Calculated properties

With CCSD(T)//ωB97X-D3(BJ), we obtain for the gas-phase dissociative ionization e⁻ + SiF(NMe2) → SiF + NMe2⁺ + 2 e⁻ (remark: not checked against measurements; a ground state's spin is unsure; the ion is taken intact, though it has a lower isomer) a thermodynamic threshold energy at 0 K of 13.16 eV. With PBE0-D3(BJ)//ωB97X-D3(BJ), we obtain for the gas-phase EI fragmentation pathway W(CO)₃ + e⁻ → [W(CO)₂]⁺ + CO + 2e⁻ (remark: not checked against measurements; a ground state's spin is unsure) a thermodynamic threshold energy at 0 K of 10.34 eV. With PBE0-D3(BJ)//ωB97X-D3(BJ), we obtain for the gas-phase ion-pair formation e⁻ + AlMePh → AlMe⁺ + Ph⁻ + e⁻ (remark: not checked against measurements) a thermodynamic threshold energy at 0 K of 9.13 eV. With ωB97M-V//ωB97X-D3(BJ), we obtain for the process NHCl(g) + e⁻ → NCl(g) + H⁺(g) + 2e⁻ (remark: not checked against measurements) a thermodynamic threshold energy at 0 K of 16.76 eV. Calculations on dissociative electron attachment to gas-phase NiHI yielding NiI⁻ + H with ωB97M-V//ωB97X-D3(BJ) (remark: not checked against measurements; a ground state's spin is unsure) yield a thermodynamic threshold energy at 0 K of 0.76 eV. With ωB97M-V//ωB97X-D3(BJ), we obtain for the gas-phase dissociative ionization e⁻ + Hf(vinyl)Cl3 → Hf(vinyl)Cl2⁺ + Cl + 2 e⁻ (remark: not checked against measurements) a thermodynamic threshold energy at 0 K of 12.16 eV. Calculations on the gas-phase dissociative electron attachment e⁻ + MoCl(NCMe)2 → Mo(NCMe)2 + Cl⁻ (NCMe: acetonitrile) with ωB97M-V//ωB97X-D3(BJ) (remark: not checked against measurements) yield a thermodynamic threshold energy at 0 K of 0.88 eV. Calculations on the process WOI₂(g) + e⁻ → WI₂(g) + O⁺(g) + 2e⁻ with PBE0-D3(BJ)//ωB97X-D3(BJ) (remark: not checked against measurements) yield a thermodynamic threshold energy at 0 K of 21.29 eV.